Computed values

According to MACE-MPA-0 (machine-learned potential), Hf<sub>2</sub>CCd (space group R3m, rhombohedral) has a B<sub>0</sub> of 110 GPa.

At the BEEF-vdW level, LiYPdGe (space group F-43m, cubic) shows a B<sub>0</sub> of 83 GPa.

According to MACE-MPA-0 (machine-learned potential), Cs<sub>2</sub>Ag<sub>2</sub>HfS<sub>4</sub> (space group C222, orthorhombic) has a B<sub>0</sub> of 24 GPa.

According to SevenNet-l3i5 (machine-learned potential), LiCd<sub>2</sub>AlSe<sub>4</sub> (space group I-4, tetragonal) has a B<sub>0</sub> of 37 GPa.

At the PET-OMat-S (machine-learned potential) level, TaIrSi (space group F-43m, cubic) shows a B<sub>0</sub> of 205 GPa.

At the PBEsol level, Ba<sub>2</sub>MgB<sub>2</sub>O<sub>6</sub> (space group R-3m, rhombohedral) shows a B<sub>0</sub> of 100 GPa.

According to PBEsol, WRu<sub>5</sub>Al<sub>4</sub> (space group P4/mmm, tetragonal) has a B<sub>0</sub> of 235 GPa.

At the GFN1-xTB (tight binding) level, Mo<sub>3</sub>S<sub>5</sub>Se (space group R3, rhombohedral) (remark: doubtful: it relaxed to a cell whose proportions differ from the given one's by over 8%) shows a B<sub>0</sub> of 48 GPa.

At the HSE06 level, ScRuNiGa (space group F-43m, cubic) shows a B<sub>0</sub> of 167 GPa.

At the PBEsol level, Al<sub>2</sub>GaB<sub>2</sub>P<sub>5</sub> (space group Cm, monoclinic) shows a B<sub>0</sub> of 106 GPa.

At the PET-OMAD-S (machine-learned potential) level, LaTlS<sub>2</sub> (space group R3m, rhombohedral) shows a B<sub>0</sub> of 45 GPa.

At the PBEsol level, BaSrI2Br2 (space group Pmn21) shows a B<sub>0</sub> of 30 GPa.

According to WC, Cu<sub>3</sub>Ag (space group P-6m2, hexagonal) has a B<sub>0</sub> of 147 GPa.

According to PBEsol, SrMg<sub>2</sub>AuGa (space group I4mm, tetragonal) has a B<sub>0</sub> of 50 GPa.

According to PET-MAD-S 1.6 (machine-learned potential), ordered Cs<sub>0.5</sub>K<sub>1.5</sub>S (space group P-4m2, tetragonal) has a B<sub>0</sub> of 19 GPa.

At the PBEsol level, LuScCS (space group R3m, rhombohedral) shows a B<sub>0</sub> of 124 GPa.

At the SevenNet-l3i5 (machine-learned potential) level, CoNiW2Sb4 (space group P-3m1) (remark: doubtful: it relaxed to a cell whose proportions differ from the given one's by over 8%) shows a B<sub>0</sub> of 103 GPa.

According to PBEsol, GaAl<sub>3</sub>P<sub>3</sub>As (space group Pm, monoclinic) has a B<sub>0</sub> of 82 GPa.

At the rigid-ion Morse (force field) level, CaSc2O4 (space group Fd-3m) shows a B<sub>0</sub> of 150 GPa.

According to MACE-MPA-0 (machine-learned potential), CoNi<sub>3</sub> (space group R-3m, rhombohedral) has a B<sub>0</sub> of 214 GPa.

At the PBEsol level, Ba4Ca4Ga3Sn (space group P1) shows a B<sub>0</sub> of 22 GPa.

According to PBEsol, ordered In<sub>0.8</sub>Al<sub>0.2</sub>As (space group R3m, rhombohedral) has a B<sub>0</sub> of 58 GPa.

According to PET-OMat-S (machine-learned potential), Ga4SiGeTe2 (space group I-4) has a B<sub>0</sub> of 44 GPa.

According to PBEsol, Ag<sub>5</sub>In (space group C2/m, monoclinic) has a B<sub>0</sub> of 110 GPa.